Computed values

According to MACE-MPA-0 (machine-learned potential), LiSr3IrO6 in R-3c has a formation energy of -2.28 eV/atom.
At the r2SCAN+rVV10 level, vanadium at the W position in strontium tungstate (SrWO4) in I4_1/amd (doped with 12.5% vanadium) shows a net spin moment of the cell of 1 μB and a largest spin moment on one atom of 0.229 μB.
According to PBE, a neutral Al vacancy in Mo6PtAl in Pm-3 (32-atom cell) has a mean outward shift of the defect site's first shell of neighbours of -0.035 Å and a largest shift of a host atom of 0.035 Å.
At the rVV10 level, an atomically thin sheet of PdTa2S5Se in Cm (2-layer) (remark: doubtful: the k-mesh, or the interpolation on it, may be too coarse) shows a density of states within about 0.2 eV of the Fermi level of 0.146 states/eV per atom.